ZnO, yttrium on the zinc site (YZn), minimum-energy configuration at every charge state by HSE06 (remark: not checked against measurements) => P_min (q = +1, E_F at VBM), lowest principal value of the elastic dipole tensor P_ij (P > 0 for expansion) 7.3 eV, intermediate principal value of the elastic dipole tensor (positive = expansive) for charge state +1, Fermi level at the VBM 11.8 eV, largest principal value of the elastic dipole tensor in charge state +1 with the Fermi level at the VBM (positive for lattice expansion) 11.8 eV
m-HfO2, zirconium on the hafnium site complexed with a vacant hafnium site (ZrHf–VHf), at the energy minimum of the migration path by r2SCAN (remark: a rival form or path lies close; not checked against measurements) => P_min (q = -4, E_F at VBM), lowest principal value of the elastic dipole tensor P_ij (P > 0 for expansion) 5.9 eV, intermediate principal value of the elastic dipole tensor (positive = expansive) for charge state -4, Fermi level at the VBM 9.2 eV, largest principal value of the elastic dipole tensor in charge state -4 with the Fermi level at the VBM (positive for lattice expansion) 23.7 eV